DFT results

zinc oxide, rhenium substituting for zinc, charge +2, spin 3/2, about Cs symmetry, nucleus: Zn with 4 O at 1.96 to 2.07 Å, 3.47 Å from the atom with the most spin, mean of 2 alike by r2SCAN on HSE06 geometries (remark: the isotropic part lacks core polarization) → ⁶⁷Zn Fermi contact parameter a 5.18 MHz, b(⁶⁷Zn) (hyperfine convention A∥ = a + 2b) 0.29 MHz